Within DD-RSH-CAM, In on W's site in 2H-WSe2 [P63/mmc] (remark: this method missed its lab check) is found to have a highest stable defect charge state of 0.00 e and a q<sub>min</sub> (lowest stable charge state) of -2 e.
an As dangling-bond defect (two Ga back bonds) in the near-interface region of the Al2O3/GaAs(001) stack with As-terminated GaAs (0.7 Å into the GaAs from interface 1, the upper As-terminated (001) face of GaAs against Al2O3, total charge 0, reaction: As• + H2 → As-H + H) was studied in DFT-HSE06 (remark: one path at one site in one model; a route with other bond changes is lower; the released atom ends up bonded, not free; not checked against measurements), where its ΔE<sub>TS</sub> vs. DB⁰ + H<sub>2</sub>(g) equals 0.76 eV.
Me-amd adsorbed on Sc/Si-terminated ScSi(010) (axes c < a < b) (Me-amd: N,N'-dimethylacetamidinate) was studied in optB88-vdW//rev-vdW-DF2 (remark: the same calculation in rev-vdW-DF2 missed its lab check; the program warned about an electronic state), where its formation energy relative to CH<sub>4</sub>(g), NH<sub>3</sub>(g) and H<sub>2</sub>(g) equals 1.77 eV.
Within HSE06 + Boltzmann transport with a constant mean free path, ScIr<sub>3</sub>B [Pm-3m, no. 221] (at the r2SCAN equilibrium geometry) (remark: the same calculation in r2SCAN missed its lab check) is found to have a weak-field ordinary Hall coefficient at 295 K of -0.136 ×10⁻¹⁰ m³/C.
the net ALD reaction MoCl<sub>4</sub>(g) + 4 SiH<sub>4</sub>(g) → MoSi<sub>2</sub>(s) + 8 H<sub>2</sub>(g) + 2 SiCl<sub>2</sub>(g) was studied in RPBE//rev-vdW-DF2 (remark: this method missed its lab check, putting depositions too far uphill), where its reaction energy (electronic) equals -0.87 eV, its ΔG<sub>rxn</sub> (200 °C, each gas at 1 bar) equals -3.79 eV, its ΔG<sub>rxn</sub> (300 °C, each gas at 1 bar) equals -4.33 eV and its ΔG<sub>rxn</sub> (400 °C, each gas at 1 bar) equals -4.89 eV.
Within PBE0-D3(BJ), gaseous Fe(CO)4(SMe2) is found to have a μ of 4.90 D, a HOMO level of -6.46 eV, a calculated ε<sub>LUMO</sub> − ε<sub>HOMO</sub> of 5.31 eV, a ZPE of 296.2 kJ/mol, a S°_298 of 502 J/(mol K) and a harmonic wavenumber of the strongest infrared band of 2062 1/cm.
Within PBE0-D3(BJ)//ωB97X-D3(BJ), Cl-atom loss on electron ionization of gaseous RuF2Cl2 (products: RuF2Cl⁺ + Cl + 2 e⁻) (remark: not checked against measurements; a ground state's spin is unsure) is found to have a thermochemical threshold at 0 K of 12.38 eV.
Within harmonic transition-state theory on rev-vdW-DF2, *RhF<sub>6</sub> + *Al → *RhF<sub>5</sub> + *AlF on Rh(111) (remark: this method missed its lab check on barriers; the barrier may be too low, as DFT didn't follow the whole path) is found to have a lg(k<sub>rev</sub>/s⁻¹) at 300 °C, site-normalised, unit coverages of -17.9.
Within r2SCAN+rVV10, substitutional vanadium at the Zr site in free-standing monolayer 1T-ZrSe<sub>2</sub> (remark: a shallow level, mostly set by the cell's size; depends on the cell's size; such values missed their lab check) is found to have a (0/-) charge transition level above the VBM of 0.20 eV, a (0/-) charge transition level below the CBM of 0.64 eV and a CTL (0/-1) w.r.t. vacuum of -5.79 eV.
The S<sub>O</sub>–N<sub>O</sub> pair in monoclinic HfO<sub>2</sub> (charge +1, on the O site with 3 Hf at 2.04 to 2.14 Å, atom: Hf with 5 O at 2.06 to 2.22 Å, 1 N at 2.22 Å and 1 S at 2.42 Å, 2.2 Å from the defect) was studied in r2SCAN ΔSCF (remark: such values missed their lab check, which had only other elements; the frozen core may make Hf's shifts 10 to 20% too large), where its Hf 4f core-electron binding energy shift (ΔCEBE) relative to the pristine lattice equals -0.17 eV, its initial-state term of ΔE<sub>B</sub>(Hf 4f) (defective minus perfect crystal) equals 0.05 eV and its final-state contribution to the Hf 4f core-level shift relative to the perfect crystal equals -0.22 eV.
the gas-phase reaction Pd(dmap)2 + H2O → Pd(OH)(dmap) + Hdmap (dmap: 1-dimethylamino-2-propoxo) was studied in r2SCAN-D4//PBE0-D3(BJ) (remark: not checked against measurements), where its enthalpy change of the reaction at 298 K equals 174.4 kJ/mol.
Interstitial H in Pd2Si [P-62m] (most stable site, H next to 4 Pd) was studied in DFT-r2SCAN, where its minimum H-Pd distance equals 1.76 Å and its distance from H to the nearest ideal Pd lattice site equals 1.64 Å.
An O atom (neighbours Zn at 1.91 Å (which has 4 O), Zn at 1.96 Å (4 O), Zn at 2.00 Å (4 O), In at 2.18 Å (5 O)) in a-InZnO (In:Zn = 1:2) (quenched structure 1, no defects) was studied in DFT-r2SCAN (remark: not checked against measurements; a learned potential made the glass), where its O 1s binding energy shift without final-state effects, relative to the O average in the defect-free film equals -0.29 eV.
the reactant complex of the gas-phase abstraction Ir(MeCp)(cod) + H → Ir(cyclo[C(CH2)CHCHCHCH])(cod) + H2 (doublet; cod: 1,5-cyclooctadiene) was studied in ωB97X-D3(BJ), where its C-H internuclear distance for the bond broken in going from reactants to products equals 1.10 Å, its carbon-hydrogen bond order from Mayer analysis for the bond that the reaction breaks equals 0.96, its internuclear distance R(H–H) of the bond created by the reaction equals 7.73 Å and its Mayer bond index for the H-H bond formed by the reaction equals 0.00.
Within ωB97M(2) with measured sublimation enthalpies, the reaction Ru(EtCp)(dmpd)(g) + 2 (CH3)3CNH2(g) → Ru(s) + 10 C2H4(g) + 2 HCN(g) (dmpd: 2,4-dimethylpentadienyl) (remark: the same calculation in ωB97M-V missed its lab check) is found to have a 298 K reaction enthalpy of 10.20 eV.
N<sub>i</sub> in Ni<sub>3</sub>Si [Pm-3m, no. 221] (at 1 bar N<sub>2</sub>, assuming no compound formation) was studied in DFT-r2SCAN (remark: not checked against measurements), where its log10 of the nitrogen solubility (atoms per host atom) at 100 °C equals -32.3, its log10 of the nitrogen solubility (atoms per host atom) at 400 °C equals -20.3 and its log10 of the nitrogen solubility (atoms per host atom) at 800 °C equals -14.7.